HISS gives SiTe2 (P63/mmc) (remark: doubtful: it includes the strain energy of another functional's geometry) an energy difference ΔE with respect to the octahedral 1T phase of 317.7 meV/atom.